Simulation summary

r2SCAN+rVV10 predicts that monoclinic (P21/c) ZrO2 with Ca on 6.25% of the cation sites and Mo on 6.25% of the cation sites (stress-free, one quasi-random Zr28Ca2Mo2O64 cell) has an effective coordination number of O of 3.3 and a mean bond length of O of 2.126 Å.
r2SCAN+rVV10 gives antipolar orthorhombic (Pbca) Hf0.5Zr0.5O2 with La on 6.25% of cation sites, compensating vacancies on 1.56% and uncompensated vacancies on 1.56% of O sites (fully relaxed, single Hf15Zr15La2O62 SQS) an effective coordination number of O of 3.4 and a mean bond length of O of 2.143 Å.
r2SCAN+rVV10 predicts that monoclinic (P21/c) Hf0.5Zr0.5O2 with Ti on 12.5% of the cation sites (clamped to the polar phase's (111) plane at +2% biaxial strain, in its own lowest orientation, one quasi-random Hf14Zr14Ti4O64 cell) has an effective coordination number of O of 3.3 and a mean bond length of O of 2.110 Å.
r2SCAN+rVV10 gives Sr/Mo co-substituted Pca2₁ HfO2 (Sr on 3.12% of cation sites, Mo on 3.12% of cation sites) (fully relaxed, single Hf30SrMoO64 SQS) an effective coordination number of O of 3.3 and a mean bond length of O of 2.121 Å.
r2SCAN+rVV10 predicts that antipolar orthorhombic (Pbca) Hf0.5Zr0.5O2 with Gd on 12.5% of the cation sites and compensating vacancies on 3.12% of the O sites (clamped to the polar phase's (001) plane at 0% biaxial strain, in its own lowest orientation, one quasi-random Hf14Zr14Gd4O62 cell) has an effective coordination number of O of 3.4 and a mean bond length of O of 2.147 Å.
r2SCAN+rVV10 predicts that the nonpolar orthorhombic Pbcn polymorph of HfO2 at cation fractions of 6.25% Al and 6.25% Nb (coherent with the (001) plane of the polar phase at -2% biaxial strain, in its own most stable orientation, one SQS supercell (Hf28Al2Nb2O64)) has an effective coordination number of O of 2.9 and a mean bond length of O of 2.059 Å.
r2SCAN+rVV10 gives the P21/c monoclinic phase of ZrO2 with Ca dopants on 6.25% of cation sites and Ta co-dopants on 12.5% (fully relaxed, single Zr26Ta4Ca2O64 SQS) an effective coordination number of O of 3.3 and a mean bond length of O of 2.129 Å.
r2SCAN+rVV10 gives the nonpolar orthorhombic Pbcn polymorph of HfO2 at cation fractions of 3.12% Si and 3.12% Ti (fully relaxed, single Hf30SiTiO64 SQS) an effective coordination number of O of 2.9 and a mean bond length of O of 2.060 Å.
r2SCAN+rVV10 predicts that Ba-doped antipolar orthorhombic Pbca Hf0.5Zr0.5O2 with 6.25% Ba on the cation sites and 3.12% charge-compensating O vacancies on the O sites (coherent with the (001) plane of the polar phase at 0% biaxial strain, in its own most stable orientation, one SQS supercell (Hf15Zr15Ba2O62)) has an effective coordination number of O of 3.2 and a mean bond length of O of 2.135 Å.
r2SCAN+rVV10 gives nonpolar orthorhombic Pbcn Hf0.5Zr0.5O2 co-doped with 3.12% Sc on the cation sublattice and 1.56% F on the anion sublattice (fully relaxed, single Zr16Hf15ScO63F SQS) an effective coordination number of O of 2.9, a mean bond length of O of 2.087 Å, an effective coordination number of F of 2.9 and a mean bond length of F of 2.216 Å.
r2SCAN+rVV10 gives polar orthorhombic (Pca21) Hf0.5Zr0.5O2 with Sr on 3.12% of the cation sites and compensating vacancies on 1.56% of the O sites (coherent with the (001) plane of the polar phase at +2% biaxial strain, in its own most stable orientation, one SQS supercell (Zr16Hf15SrO63)) an effective coordination number of O of 3.3 and a mean bond length of O of 2.144 Å.
r2SCAN+rVV10 gives monoclinic (P21/c) ZrO2 with Ga on 3.12% of the cation sites and V on 3.12% of the cation sites (stress-free, one quasi-random Zr30GaVO64 cell) an effective coordination number of O of 3.3 and a mean bond length of O of 2.116 Å.